{"compound": "indium gallium zinc oxide (InGaZnO₄)", "space_group": "P2/m", "system": "Si_Ga-Zn_Ga, Ga and Zn ordered in rows, charge +1, spin 1/2, about C1 symmetry, nucleus: In with 6 O at 2.16 to 2.23 Å, 4.63 Å from the atom with the most spin", "method": "PBEsol on HSE06 geometries", "¹¹⁵In nuclear quadrupole coupling constant [MHz]": 179, "local spin population from Voronoi analysis [electrons]": 0.000}
{"compound": "bixbyite In2O3", "space_group": "Ia-3", "system": "Mg on In's site next to a vacancy of O, charge +2, spin 1/2, on the In site with 6 O at a mean 2.19 Å, about C1 symmetry, nucleus: In with 6 O at 2.11 to 2.27 Å, 2.27 Å from the atom with the most spin", "method": "DD-PBE0 on HSE06 geometries", "¹¹⁵In nuclear quadrupole coupling constant [MHz]": 169, "local spin population from Voronoi analysis [electrons]": -0.005}